{"compound": "180° DW on (100) in o-HfO2 (Pca21)", "system": "with the tetragonal pattern kept and the polar layers in register, at -1% biaxial strain across the polar axis", "method": "GGA-PBEsol", "remark": "not checked against measurements", "domain wall energy [mJ/m²]": 260.3, "domain-wall migration barrier for a one-step shift of the whole wall, with O staying in its cation tetrahedron [mJ/m²]": 105.0, "polarisation change across the wall, with oxygen remaining in its cation tetrahedron [μC/cm2]": 114.8}
{"compound": "the 180° domain wall on (010) in polar orthorhombic (Pca21) ZrO2", "system": "with the tetragonal pattern kept and the polar layers in register, at -1% biaxial strain across the polar axis", "method": "HSE06 on r2SCAN+rVV10 geometries", "remark": "not checked against measurements", "domain wall energy [mJ/m²]": 296, "domain-wall migration barrier for a one-step shift of the whole wall, with O staying in its cation tetrahedron [mJ/m²]": 31.7}
{"compound": "180° DW on (100) in o-Hf0.5Zr0.5O2 (Pca21)", "system": "with the tetragonal pattern kept and the polar layers in register, cations ordered in planes that alternate along c", "method": "LDA on r2SCAN+rVV10 geometries", "remark": "not checked against measurements; the cell's two walls differ", "domain wall energy [mJ/m²]": 243.2, "domain-wall migration barrier for a one-step shift of the whole wall, with O staying in its cation tetrahedron [mJ/m²]": 106.3}